DFT results

Ti$_{2}$O$_{3}$F [Pmn2$_{1}$] was studied in r²SCAN+U, where its heat of formation equals -3.33 eV per atom.

ScBaF$_{6}$ [R$\bar{3}$m] was studied in r²SCAN, where its heat of formation equals -3.62 eV per atom.